Computed values

InGaZnO4 (space group P2/m), interstitial H next to interstitial O, Ga and Zn ordered in rows, charge 0, spin 1/2, about C1 symmetry, nucleus: Zn with 5 O at 1.96 to 2.05 Å, 2.05 Å from the atom with the most spin | HSE06 (remark: this charge is never the stable one) | quadrupole coupling constant of ⁶⁷Zn -15.7 MHz | asymmetry parameter η 0.05 | Voronoi spin population of the atom -0.001 electrons | l = 0 projected spin population in the atom's PAW sphere -0.005 electrons | p-orbital spin population in the atom's PAW sphere -0.005 electrons | d contribution to the site's PAW-sphere spin magnetisation 0.008 electrons